Simulation summary

We ran r2SCAN + a Boltzmann size-effect model on Pt2Al3 [P-3m1] ((10-10) top surface, current in that plane and perpendicular to [-12-10], single crystal with fully diffuse surfaces) (remark: not checked against measurements; its bulk resistivity comes from a calculation that missed its lab check) and found that its thin-film resistivity at 295 K (5 nm thick) is 30.7 μΩ cm, its thin-film resistivity at 295 K (10 nm thick) is 21.3 μΩ cm and its thin-film resistivity at 295 K (20 nm thick) is 15.8 μΩ cm.

We ran transition-state theory on r2SCAN+rVV10 with PBEsol's prefactor on an isolated Al adatom at the A-type step (square microfacet) of Ru(0001) (remark: this method missed its lab check on barriers; the slab's magnetism may be an artefact) and found that its rate per path of hopping along the step's foot (25 °C) is 21 s⁻¹, its rate per path of hopping along the step's foot (100 °C) is 4200 s⁻¹, its rate per path of hopping along the step's foot (250 °C) is 1.8e+06 s⁻¹ and its rate per path of hopping along the step's foot (400 °C) is 5.2e+07 s⁻¹.

We ran rev-vdW-DF2 on surface-bound MoO(OH) on silicon-terminated Mo5Si3(110) and found that its net Bader charge on the adsorbate is -0.62 e, its work function change on adsorption (one adsorbate per 1.01 nm²) is -0.08 eV and its highest harmonic wavenumber of the adsorbate is 3661 cm-1.

We ran DFT (r2SCAN) on interstitial H in bixbyite In2O3 [Ia-3] (charge +1) and found that its on-site force constant of H (softest direction) is 2.7 eV/Å², its on-site force constant of H (intermediate direction) is 3.8 eV/Å² and its on-site force constant of H (stiffest direction) is 37.8 eV/Å².